With r2SCAN, we obtain for Sn in place of Si at the interface of C49-TiSi2(021) on Si(110) (0.6×10¹⁴ per cm²) (remark: the contact is strongly strained; an idealized interface; this method failed its lab check) an interface segregation energy E_seg with respect to bulk Si of -0.62 eV and a segregation energy from bulk C49-TiSi2 of -1.05 eV.
With r2SCAN+rVV10 with dielectric-dependent hybrid r2SCAN band edges, we obtain for tetragonal AgInS2(110) on a tetragonal CdGeAs2(110) substrate (remark: not checked against measurements) a hole barrier from AgInS2 into CdGeAs2 of -1.00 eV and an electron barrier from CdGeAs2 into AgInS2 of 0.30 eV.
With r2SCAN+rVV10 with HSE06 band edges, we obtain for orthorhombic AlInN2(010) [wurtzite (10-10)] on a monoclinic V2O5(001) substrate a hole barrier from AlInN2 into V2O5 of 1.71 eV and an electron barrier from V2O5 into AlInN2 of 1.39 eV.
With r2SCAN with hybrid band edges, we obtain for the amorphous Al0.9Sm0.1O1.5/GaN heterojunction (remark: a learned potential made the glass; 4f levels left out) a ΔEv (hole barrier) of 1.466 eV.
With r2SCAN+rVV10 with HSE06 band edges, we obtain for orthorhombic Zn2SnO4(010) [spinel (110)] contacted by hexagonal WC(10-10) (remark: this method failed a lab check: a barrier's change between two metals on one substrate) an electron injection barrier of 0.05 eV and a hole injection barrier of 2.77 eV.
Calculations on I-42d ZnGeAs2(100) on F-43m BeTe(100), fit 2 with HSE06 (remark: not checked against measurements) yield a hole barrier from ZnGeAs2 into BeTe of -0.05 eV and an electron barrier from BeTe into ZnGeAs2 of -1.38 eV.
Calculations on the BaO-ended BaTiO3(001)/Co(0001) interface with r2SCAN+rVV10 (remark: the interface didn't stay intact) yield an interface spacing of 2.44 angstrom.
Calculations on P63/mmc La(0001) on R-3m Ba3Nb2O8(0001) with r2SCAN+rVV10 (remark: this method failed a lab check: work of separation) yield a work per unit area to separate the interface into two free surfaces of 0.84 J/m^2.
Calculations on monolayer PtSe2 on Rh(111) with r2SCAN+rVV10 with HSE06 band edges (remark: this method failed a lab check: a barrier's change between two contacts, against spectra) yield an electron injection barrier of 1.154 eV and a hole injection barrier of 0.587 eV.
With r2SCAN+rVV10, we obtain for a film of tetragonal FePt(101) on cubic TiIr3(111) a work per unit area to separate the interface into two free surfaces of 4.94 J/m^2, a shortest distance across the interface of 2.59 angstrom and a contact potential difference Φ(FePt) − Φ(TiIr3) of -0.20 eV.
Calculations on a film of hexagonal CuScO2(11-20) on tetragonal BaHfN2(001) with r2SCAN+rVV10 yield a work per unit area to separate the interface into two free surfaces of 1.66 J/m^2, a shortest distance across the interface of 1.94 angstrom and an interfacial dipole of 1.98 eV.
Calculations on orthorhombic Au2O3(100) on a trigonal HfSe2(0001) substrate with r2SCAN+rVV10 with HSE06 band edges yield a hole barrier from Au2O3 into HfSe2 of -0.66 eV and an electron barrier from HfSe2 into Au2O3 of 0.84 eV.